Q: What does HSE06@PBE give for ordered Ba0.5Sr0.5O (P-6m2) (-2% strain applied along the [11-20] axis)?
A: The calculated Eg^dir is 4.456 eV.

Q: What does SCAN+rVV10 give for TiCu2Se2Te (Imm2) (+3% biaxial strain parallel to (001), zero out-of-plane strain)?
A: The calculated Eg^dir is 0.807 eV.

Q: What does MS1 give for C14H14N4O4 (P-1) (at 0.5 GPa)?
A: The calculated Eg^dir is 2.226 eV.

Task: estimate the HSE06@PBE result for AlGaZnS4 (I-4) ((001)-plane biaxial strain: +1.2%).
Answer: calculated Eg^dir 3.933 eV